DFT results

surface reaction CHCHCHCHCH(ads) + O(ads) → CHCHCCHCH(ads) + OH(ads) on Mo(110) by optB88-vdW//rev-vdW-DF2 (remark: not checked against measurements) -> reaction energy with each species adsorbed separately 0.70 eV
Langmuir–Hinshelwood step RuF₅* + BH₂* → RuF₄* + BH₂F* on Ru(0001) by optB88-vdW//rev-vdW-DF2 (remark: this method puts whole depositions too far uphill; a bond is so stretched that an adsorbate may be little more than its pieces) -> reaction energy with each species adsorbed separately -1.33 eV
the reaction AlCl2F* → AlCl2* + F* on Al/Ni-terminated NiAl(110) by optB88-vdW//rev-vdW-DF2 (remark: this method puts whole depositions too far uphill) -> reaction energy with each species adsorbed separately 0.65 eV
amorphous SiO2 with 4.1 OH per nm², reaction O-H* + O-Zr(C5H5)(NMe2)2* → (O)2Zr(C5H5)(NMe2)* + HNMe2 (later ligand exchange; following O-H* + ZrCp(NMe2)3 → O-Zr(C5H5)(NMe2)2* + HNMe2; the grafted Zr is bonded to one O of the surface), 1.45 nm² cell by r²SCAN+rVV10 (remark: not checked against measurements; one patch of a glass that a learned potential made) -> net reaction energy to the desorbed, separated products 0.08 eV, energy of reaction to the adsorbed products (desorption not included) -0.51 eV, desorption energy E_des (gaseous product) 0.59 eV
dissociation of adsorbed CHCHCHCHC into adsorbed CCHCHCHC and H on Ir(211) by r²SCAN+rVV10//rev-vdW-DF2 (remark: not checked against measurements) -> reaction energy with each species adsorbed separately -0.33 eV
the reaction SiI2OH* → SiIOH* + I* on Si-terminated Mo3Si(110) by r²SCAN+rVV10//rev-vdW-DF2 (remark: not checked against measurements) -> reaction energy with each species adsorbed separately 0.07 eV
H atom transfer from adsorbed CH₃CH to the Si-terminated (112) surface of tetragonal WSi₂, leaving CH₂CH* by rev-vdW-DF2 (remark: not checked against measurements; the surface itself rearranges) -> reaction energy with each species adsorbed separately -0.04 eV
decomposition of adsorbed SiI₂OC(CH₃)(CHC(CH₃)(O)) to adsorbed acetylacetonate and adsorbed SiI₂ on the ruthenium/silicon-terminated (110) face of RuSi in the CsCl structure, acac: acetylacetonate by optB88-vdW//rev-vdW-DF2 (remark: not checked against measurements) -> reaction energy with each species adsorbed separately 0.73 eV
SiBr₃N(CH₃)₂(a) → N(CH₃)₂(a) + SiBr₃(a) at the Si-terminated TaSi₂(101̄2) surface by r²SCAN+rVV10//rev-vdW-DF2 (remark: not checked against measurements) -> reaction energy with each species adsorbed separately -1.05 eV
CH₃NC(CH₃)(O)NCH₃* → Me-amd* + O* on the Rh(111) surface, Me-amd: N,N'-dimethylacetamidinate by r²SCAN+rVV10//rev-vdW-DF2 (remark: not checked against measurements; the slab's lower magnetic state isn't used) -> reaction energy with each species adsorbed separately -0.98 eV
bare amorphous HfO2, reaction MoO2Cl2 → MoO2Cl* + Cl*, 1.19 nm² cell by optB88-vdW//r²SCAN+rVV10 (remark: not checked against measurements; one patch of a glass that a learned potential made; the path is probably at a poor site) -> energy change of reaction from isolated reactants to adsorbed products -2.56 eV
Si(111) with one H bonded to every outermost Si atom, etch step (*Si)2Si(OH)2 + H2O(g) + H2O(g) → (*Si)Si(OH)3 + *SiH + H2O(g) (H2O breaking the Si-Si back bond, with a second H2O as the proton's relay; once the site has reacted with 1 H2O), 1.15 nm² surface cell by r²SCAN+rVV10 (remark: not checked against measurements; other bonds change too) -> net reaction energy including product desorption, relative to the separated reactants -0.76 eV, E(adsorbed products) − E(separated reactants) -1.09 eV, desorption energy of the product molecule 0.33 eV
Ti(NH₃)Cl* dissociation to Ti(NH₂)Cl* + H* on the TiN(100) surface exposing both N and Ti by RPBE//rev-vdW-DF2 (remark: this method puts whole depositions too far uphill) -> reaction energy with each species adsorbed separately -0.67 eV
the reaction SiClF3* → SiClF2* + F* on Si/Ti-terminated C54-TiSi2(131) (axes a < b < c) by rev-vdW-DF2 (remark: not checked against measurements) -> reaction energy with each species adsorbed separately -1.82 eV
amorphous TiO2 with 4.1 OH per nm², reaction MoCl5 → MoCl4* + Cl* at a full inhibitor layer of butanethiol (bound by BuSH + OH* → C4H9S* + H2O; 2.7 per nm²), 1.46 nm² cell by optB88-vdW//r²SCAN+rVV10 (remark: not checked against measurements; one patch of a glass that a learned potential made) -> energy change of reaction from isolated reactants to adsorbed products -0.92 eV
reaction Al(Me-amd)(C2H5)2* → Al(C2H5)2* + Me-amd* on Al-terminated RuAl(100), Me-amd: N,N'-dimethylacetamidinate by RPBE//rev-vdW-DF2 (remark: this method puts whole depositions too far uphill) -> reaction energy with each species adsorbed separately -0.42 eV
Al(CH₃)₃Cl* + Ir(CO)₃* → Ir(CH₃)(CO)₃* + Al(CH₃)₂Cl* step on the (110) surface of IrAl with mixed Al/Ir termination by RPBE//rev-vdW-DF2 (remark: this method puts whole depositions too far uphill) -> reaction energy with each species adsorbed separately -0.95 eV
OH-terminated a-Al₂O₃ (7.2 groups/nm²) following O–H* + Mo[N(CH3)2]4(g) → O–Mo[N(CH3)2]3* + HN(CH3)2(g), reaction Mo(NMe2)3* + H2 → MoH(NMe2)2* + HNMe2, 1.11 nm² supercell by r²SCAN+rVV10 (remark: not checked against measurements; a structure isn't fully relaxed; one patch of a glass that a learned potential made; the precursor's own reaction is doubtful; the slab has a lower form) -> energy of the separated products relative to the separated reactants 0.81 eV
reaction cyclo[CH(SiI)CHCHCHCH]* → (Cp)* + SiI* on Sc/Si-terminated ScSi(010) (axes c < a < b) by RPBE//rev-vdW-DF2 (remark: not checked against measurements; the program warned about an electronic state) -> reaction energy with each species adsorbed separately -1.69 eV
clean (110) surface of tungsten, reaction Hf(NMe2)4 → Hf(NMe2)3* + NMe2* (Hf(NMe2)4 = tetrakis(dimethylamido)hafnium) at a full inhibitor layer of acetylacetone (enol) (bound by Hacac → C5H7O2* + ½ H2; 2.7 per nm²), 1.48 nm² supercell by optB88-vdW//r²SCAN+rVV10 (remark: not checked against measurements; the inhibitors move aside, over an unknown barrier) -> energy change of reaction from isolated reactants to adsorbed products -0.22 eV
carbon-depositing step CNH* → NH* + C* on mixed cobalt/silicon-terminated CoSi₂(110) by optB88-vdW//rev-vdW-DF2 (remark: not checked against measurements) -> reaction energy with each species adsorbed separately -0.45 eV
clean (111) surface of copper, reaction SiH3(NSi2H6) → SiH2(NSi2H6)* + H*, 0.88 nm² supercell by RPBE//r²SCAN+rVV10 (remark: not checked against measurements) -> annealed-surface reaction energy, separated reactants to adsorbed products 0.62 eV
the reaction CH3C(C)NCCH* → CH3C(C)NC* + CH* on Co/Si-terminated CoSi(100) by RPBE//rev-vdW-DF2 (remark: not checked against measurements) -> reaction energy with each species adsorbed separately 0.18 eV
CH₃C(O)CHC(CH₂)O* + H* formation from acetylacetonate (acac*) on Al/Co-terminated CoAl(110), acac: acetylacetonate by rev-vdW-DF2 (remark: not checked against measurements) -> reaction energy with each species adsorbed separately -0.35 eV
dissociation of MoOI₃* into MoI₃* and O* on Si-terminated hexagonal MoSi₂(101̄1) by rev-vdW-DF2 (remark: this method puts whole depositions too far uphill; the surface itself rearranges) -> reaction energy with each species adsorbed separately -0.13 eV
Mo(NH)F₅* dissociation to Mo(NH)F₄* and F* on the Mo/N termination of β-Mo₂N(001) by rev-vdW-DF2 (remark: this method puts whole depositions too far uphill) -> reaction energy with each species adsorbed separately -2.21 eV
uncovered (101̄0) face of ZnO in the wurtzite structure, reaction SiMe3(NMe2) → SiMe3* + NMe2* (dissociative adsorption), 1.34 nm² surface cell by RPBE//r²SCAN+rVV10 (remark: not checked against measurements; a structure isn't fully relaxed; charge probably enters the slab's conduction band, so it's sensitive to the k-mesh and method) -> energy change on going from the separated reactants to the product 0.35 eV
elementary step *SiI₃OC(CH₃)(CHC(CH₃)(O)) → *SiI₂OC(CH₃)(CHC(CH₃)(O)) + *I on the Si termination of RhSi(011) (structure type MnP, cell axes b < a < c) by r²SCAN+rVV10//rev-vdW-DF2 (remark: not checked against measurements; a lower, chelated state may have been missed) -> reaction energy with each species adsorbed separately -1.82 eV
otherwise clean GaAs(001)-c(4×4)β, reaction C2H5* → H* + C2H4(g) (β-hydride elimination; the group's β H atom goes to a surface As atom that is bonded to its site) at the two atoms of one dimer (As-C2H5 and bare As), middle dimer in its block, cell area 1.28 nm² by r²SCAN+rVV10 (remark: not checked against measurements; other bonds change too) -> net reaction energy to the desorbed, separated products 1.69 eV, energy of reaction to the adsorbed products (desorption not included) 1.54 eV, desorption energy E_des (gaseous product) 0.16 eV
reaction Al(iPr-amd)(C2H5)2* → Al(C2H5)2* + iPr-amd* on Al-terminated θ-CuAl2(001), iPr-amd: N,N'-diisopropylacetamidinate by RPBE//rev-vdW-DF2 (remark: this method puts whole depositions too far uphill) -> reaction energy with each species adsorbed separately -0.96 eV
cyclo[C(CH)CCHCHCH]* → cyclo[C(C)CCHCHCH]* + H* on Al/Sc-terminated Al₃Sc(111) by rev-vdW-DF2 (remark: not checked against measurements) -> reaction energy with each species adsorbed separately 0.49 eV
the reaction SiCl3N(CH3)2* → N(CH3)2* + SiCl3* on Si-terminated NbSi2(10-12) by RPBE//rev-vdW-DF2 (remark: not checked against measurements) -> reaction energy with each species adsorbed separately -0.53 eV